Simulation summary

| Formula | System | Theory | Remark | Result |
|---|---|---|---|---|
| a-HfO₂-coated WSe₂ monolayer | Se atom (bonded to 3 W at 2.50 Å; 3.5 Å from the defect's centre; 1.4 Å into the monolayer WSe2 from the other interface) at a Se vacancy (charge -1; spin moment 1 μB; 1.6 Å into the monolayer WSe2 from the interface) in a stack | PBEsol ΔSCF on HSE06+D3(BJ) geometries | atoms' shifts narrowly missed their lab check; one small model of the interface | initial-state Se 3d binding energy shift relative to the same atom in the defect-free structure -0.52 eV; Se 3d chemical shift due to final-state effects, relative to the same atom in the defect-free system 0.06 eV |
| aqueous cleavage of the Si-Si bond of Si(OH)3-SiH2PH2 (a cluster model of phosphorus-doped silicon) by water | extra explicit H2O: 3, medium: pure water, mechanism: associative | ωB97M-V/SMD//B3LYP-D4 | this method missed its lab check | free energy of the pre-reaction complex with respect to the isolated reactants at 25 °C 11.9 kJ mol⁻¹; free energy of intermediate 1 (adduct) at 25 °C with respect to the separated reactants 54.3 kJ mol⁻¹; G(TS2) − G(separated reactants) for Si–Si cleavage with H transfer at 25 °C 94.5 kJ mol⁻¹; ΔG(IM2) relative to isolated reactants (bond cleaved, new group on central atom, T = 25 °C) 67.5 kJ mol⁻¹; Gibbs free energy change from the separated reactants to the product complex at 25 °C -96.4 kJ mol⁻¹ |
| amorphous In-Zn mixed oxide with a molar In-to-Zn ratio of 2:1 | O atom (bonded to 4 In; 3.24 Å from the defect) at interstitial H (charge -1; as a hydroxyl; nearest metals In at 2.5 Å, Zn at 2.5 Å, In at 2.6 Å, In at 2.7 Å and In at 3.0 Å) | r²SCAN | not checked against measurements; a learned potential made the glass; it may ionize in a larger cell; metals trap two of the electrons, and in HSE06 such forms are almost never as stable as charge +1; without the cell's charged background, about 0.2 eV higher per unit of positive charge; with the core hole its sign may differ | initial-state chemical shift of the O 1s binding energy from its mean in the defect-free film 0.76 eV; initial-state oxygen 1s core-electron binding energy minus that of the same atom without the defect 0.19 eV |
| aqueous cleavage of the Si-B bond of Si(OH)3-BH3⁻ (a cluster model of boron-doped silicon) by F⁻ | 3 added explicit waters, c(etchant) = 1 mol/L, direct no-adduct path instead of the lowest path located | ωB97M-V/SMD//B3LYP-D4 | this method missed its lab check; continuum solvation is poor at so high a charge | free energy of activation ΔG_act (25 °C, max. rise from reactants or any prior minimum) 153.5 kJ mol⁻¹ |